DFT results

V<sub>2</sub>Ta<sub>3</sub> in R-3m, at the lattice parameters of V<sub>2</sub>Mo<sub>3</sub> | GAM | DOS within ~0.2 eV of E<sub>F</sub>: 1.391 states/eV per atom
MgPtPd<sub>2</sub> in P4/mmm, (001) plane strained biaxially by +2% | HSE06 (remark: without LO-TO splitting) | ω<sub>max</sub>(Γ): 255 cm⁻¹
Au<sub>2</sub>AgCu in Immm | HSE06 | lowest q = 0 optical phonon frequency ν<sub>opt</sub> (minus sign if imaginary): 74.86 cm⁻¹
Li3TaS3Te in R3m | SevenNet-0 (machine-learned potential) | bulk modulus K: 12 GPa
SnZnTe<sub>2</sub> in R3m, under 1 GPa pressure | r²SCAN+rVV10 | lowest q = 0 optical phonon frequency ν<sub>opt</sub> (minus sign if imaginary): 33.79 cm⁻¹
KNaZn2As2 in P-3m1 | WC | calculated energy band gap: 0.40 eV
KZn₄P₂As in #123 | MACE-MPA-0+D3(BJ) (machine-learned potential) | bulk modulus K: 48 GPa
Cd3Sn in P4/mmm, on the lattice of In3Sn | HSE06 | calculated energy band gap: 0.00 eV
SrMnSn in P4/nmm | LDA | largest local magnetic moment (spin contribution): 3.990 Bohr magnetons
Mg<sub>3</sub>Au<sub>3</sub>Ge in R-3m | HSE06 | formation energy per atom: -0.31 eV per atom
NaTaOCl<sub>4</sub> in C2 | DD-r²SCANH+SOC | calculated energy band gap: 5.05 eV
Mg<sub>3</sub>Cu<sub>3</sub>S<sub>4</sub>Te<sub>2</sub> in P3m1, under 2 GPa pressure | SCAN | DOS within ~0.4 eV of E<sub>F</sub>: 0.545 states/eV per atom